Computed values

tetragonal AISe, scandium substitutional on silver (ScAg), 1 in every 10 substituted
functional: AM05
remark: doubtful: the moment doesn't fit the electron count, so bands are partly filled on this k-mesh
total magnetization of the cell: 0.716 μB
largest single-site spin moment (m_max): 0.167 μB

Sc2PdAg in P4/mmm, (110) surface, 9.4 Å film
functional: LDA
workfunction: 3.7 eV

CoPt4Ni3 in C2/m, no. 12, neutral vacant nickel site (VNi) (next to 2 Co, 4 Ni and 6 Pt), calculated in a cell of 24 atoms
functional: HSE06
DOS within ~0.4 eV of EF: 0.317 states/eV per atom
spin polarisation in the vicinity of the Fermi level: -11.81 %
total magnetization of the cell: 17.52 μB
largest single-site spin moment (m_max): 2.345 μB

Ti2W2CN in I-4m2, no. 119
functional: r²SCAN
average volume per atom: 12 Å3/atom